Computed values

When the V₂NbTa₂C₅ (110) surface (space group I4/mmm) (8.7 Å film) is calculated with PBEsol, the electronic DOS in a window of about ±0.2 eV centered on the Fermi energy is 0.519 states/eV per atom.

When the Ti₂CoZn (110) surface (space group P4/mmm) (4.2 Å film) is calculated with HSE06 (remark: doubtful: it includes the strain energy of another functional's geometry), the surface energy is 1.8 J m-2.